{"formula": "W2OF8", "sg": "P1", "xc": "r2SCAN+U+rVV10 shifted to the HSE06 gap", "computed offset of the absorption onset above the band gap [eV]": 0.27, "absorption threshold for vertical transitions at α = 10 μm⁻¹ [eV]": 2.98, "α_dir(589 nm) [per μm]": 0.30, "maximum theoretical PV efficiency for a 0.5-micrometer-thick absorber (direct absorption only) [%]": 16.2}
{"formula": "KHgF4", "sg": "I4/mcm", "xc": "r2SCAN shifted to the HSE06 gap", "computed offset of the absorption onset above the band gap [eV]": 0.02, "absorption threshold for vertical transitions at α = 10 μm⁻¹ [eV]": 2.41, "α_dir(589 nm) [per μm]": 0.00, "maximum theoretical PV efficiency for a 0.5-micrometer-thick absorber (direct absorption only) [%]": 2.7}
{"formula": "Ra2Ca2P2O", "sg": "I4/mmm", "xc": "r2SCAN+rVV10 shifted to the HSE06 gap", "computed offset of the absorption onset above the band gap [eV]": 0.03, "absorption threshold for vertical transitions at α = 10 μm⁻¹ [eV]": 2.80, "α_dir(589 nm) [per μm]": 4.0, "maximum theoretical PV efficiency for a 0.5-micrometer-thick absorber (direct absorption only) [%]": 31.2}
{"formula": "LiTl4I5", "sg": "R-3m", "xc": "r2SCAN+rVV10 shifted to the HSE06 gap", "computed offset of the absorption onset above the band gap [eV]": 0.64, "absorption threshold for vertical transitions at α = 10 μm⁻¹ [eV]": 3.57, "α_dir(589 nm) [per μm]": 0.00, "maximum theoretical PV efficiency for a 0.5-micrometer-thick absorber (direct absorption only) [%]": 4.9}
{"formula": "C10H11NO2S", "sg": "P-1", "xc": "r2SCAN+rVV10 shifted to the HSE06 gap", "computed offset of the absorption onset above the band gap [eV]": 0.14, "absorption threshold for vertical transitions at α = 10 μm⁻¹ [eV]": 3.56, "α_dir(589 nm) [per μm]": 0.00, "maximum theoretical PV efficiency for a 0.5-micrometer-thick absorber (direct absorption only) [%]": 1.0}
{"formula": "KNaCoO3", "sg": "C2/c", "xc": "r2SCAN+U shifted to the HSE06 gap", "computed offset of the absorption onset above the band gap [eV]": 0.05, "absorption threshold for vertical transitions at α = 10 μm⁻¹ [eV]": 2.59, "α_dir(589 nm) [per μm]": 0.00, "maximum theoretical PV efficiency for a 0.5-micrometer-thick absorber (direct absorption only) [%]": 15.1}
{"formula": "Ba2NpS6", "sg": "P42/nmc", "xc": "r2SCAN+rVV10 shifted to the HSE06 gap", "computed offset of the absorption onset above the band gap [eV]": 0.24, "absorption threshold for vertical transitions at α = 10 μm⁻¹ [eV]": 2.35, "α_dir(589 nm) [per μm]": 0.00, "maximum theoretical PV efficiency for a 0.5-micrometer-thick absorber (direct absorption only) [%]": 14.9}
{"formula": "Rb4US5", "sg": "I4", "xc": "r2SCAN+rVV10 shifted to the HSE06 gap", "computed offset of the absorption onset above the band gap [eV]": 0.32, "absorption threshold for vertical transitions at α = 10 μm⁻¹ [eV]": 2.58, "α_dir(589 nm) [per μm]": 0.00, "maximum theoretical PV efficiency for a 0.5-micrometer-thick absorber (direct absorption only) [%]": 9.6}